With r²SCAN-L, we obtain for the point defect As_S (site 3 of 8) in WNbS4 in R3m, #160 (sublattice concentration 1/24) (remark: doubtful: it includes the strain energy of another functional's geometry) an energy of substitution of 2.3 eV.
Calculations on SnLa2SrO6 in R-3, #148 with DFT (r2SCAN) yield a cell length a of 6.122 angstrom and a unit-cell parameter c of 14.45 angstrom.
With DFT-LDA, we obtain for the point defect Ag_Au (site 2 of 2) in Au4ZrSc5 in P4/mmm, #123 (sublattice concentration 1/16) a density of states within about 0.4 eV of the Fermi energy of 1.006 states/eV per atom.
Calculations on the point defect Hf_Ti in Co4WTi in P-6m2, #187 (sublattice concentration 1/6) with DFT (PBEsol) yield a density of states within about 0.4 eV of the Fermi energy of 1.434 states/eV per atom, a spin polarization P close to the Fermi level of -4.29 %, a total spin moment ms of the cell of 8.899 μB and a maximum atom-resolved spin moment of 0.621 μB.
With DFT (r2SCAN), we obtain for a BiMg5(10-10) slab in P-62m, #189 (4.8 Å thick film) a nearest-neighbor distance averaged over all atoms of 3.085 angstrom, a z_max − z_min of the slab's atomic positions of 3.172 angstrom and a smallest interatomic separation of 3.053 angstrom.
With DFT-LDA, we obtain for the (11-20) surface of Mn2IrN in P-6m2 (4.0 Å film) an electron work function of 4.4 eV.
With DFT (r2SCAN), we obtain for In3Hg2Li3Se6S2 in P1, #1 a CBM effective mass of 0.18 m_0.
With HISS, we obtain for the point defect As_P^0 (site 4 of 5) in GaIn6P5As2 in Cm, #8 (42 atoms per supercell) a calculated largest gap near EF of 1.000 eV and a calculated energy separation between the highest filled and lowest empty states of 1.000 eV.
With DFT-LDA, we obtain for Al2AsN in Cm, #8 (remark: doubtful) an orientationally averaged effective hole mass (harmonic average) of 0.598 m_0.
With DFT (PBEsol), we obtain for a neutral Ni vacancy in Sr3Ni4Sb4 in I-42m (33-atom cell, from the pure elements) a defect formation energy of 0.4 eV.
Calculations on the (010) surface of CuIrS2 in P21/m (12.5 Å film) with vdW-DF2 yield an electron affinity of 5.3 eV.
Calculations on the (010) surface of Cd3ZnS3Se in Cm (10.2 Å film) with DFT (PBEsol) yield an electron affinity of 4.2 eV.
With BEEF-vdW, we obtain for the point defect V_Zr^0 in Nb4Ta3Zr in P4/mmm, #123 (32-atom supercell, referenced to the pure elements) (remark: doubtful: it includes the strain energy of another functional's geometry) a defect formation energy of 1.9 eV.
Calculations on Sc8FeCu2 in C2/m with MACE-MPA-0 (machine-learned potential) yield a volume per atom of 20 Å^3/atom.
With hybrid DFT (HSE06), we obtain for Sc3Pd2Ni in P4/mmm a density of states within about 0.4 eV of the Fermi energy of 0.518 states/eV per atom.
With SOGGA11, we obtain for the point defect I_Br in cubic YbCsBr3 (sublattice concentration 1/24) (remark: 4f levels left out) a calculated largest gap near EF of 4.971 eV and a calculated energy separation between the highest filled and lowest empty states of 4.971 eV.
Calculations on the point defect In_Zn^0 in In2ZnNiRh4 in P4/mmm, #123 (32-atom supercell, referenced to the pure elements) with r²SCAN+rVV10 yield a defect formation energy of -0.1 eV.
Calculations on a neutral Pt-on-Sn antisite (9-fold site) in BaPtSn3 in I4mm (25-atom cell, from the pure elements) with PET-MAD-S 1.6 (machine-learned potential) yield a defect formation energy of -0.1 eV.
With hybrid DFT (HSE06), we obtain for a neutral Cu vacancy in CsCuCdSe2 in C2/m (30-atom cell, from the pure elements) (remark: doubtful: it includes the strain energy of another functional's geometry) a defect formation energy of 1.9 eV.
Calculations on an Au4TiMg(101) slab in P4/mmm, #123 (12.7 Å thick film) with r²SCAN+SOC yield a density of states within about 0.2 eV of the Fermi energy of 0.652 states/eV per atom.
With MS0, we obtain for TiSi2NbC4 in P3m1, #156 a density of states within about 0.4 eV of the Fermi energy of 0.253 states/eV per atom.
With MS-PBEl, we obtain for Ga2AuMgBa in Imm2, #44 (remark: doubtful: it includes the strain energy of another functional's geometry) a formation enthalpy of -0.5 eV atom⁻¹.
Calculations on Sc3HfC2Sb2 in P3m1 with MS-B86bl yield a density of states within about 0.4 eV of the Fermi energy of 0.424 states/eV per atom.
With r²SCAN+rVV10, we obtain for AlCoTa4 in P4/mcc, #124 a density of states within about 0.4 eV of the Fermi energy of 0.777 states/eV per atom.